{"compound": "cubic Y2O3", "space_group": "Ia-3", "system": "Ge on Y's site next to interstitial H, charge 0, on the Y site with 6 O at 2.28 Å", "method": "r2SCAN meta-GGA", "QTAIM charge of a single Y atom 4.2 Å away from the defect centre [e]": 2.20, "QTAIM charge of a single Y atom 4.6 Å away from the defect centre [e]": 2.21}